At the LAK on r2SCAN geometries level, an H atom (neighbours Ga at 1.54 Å (which has 3 O); nearest O at 2.78 and 2.96 Å) at interstitial H (charge -1; as H on metal; nearest metals Ga at 1.5 Å and In at 3.3 Å) in InGaZnO4 (amorphous, low density, 4.75 g/cm³) (remark: such values missed their lab check, which had only other elements; a learned potential made the glass; usually not the lowest form at this charge) shows a quadrupole coupling C_Q of ²H of 0.081 MHz and a field-gradient asymmetry η of 0.03.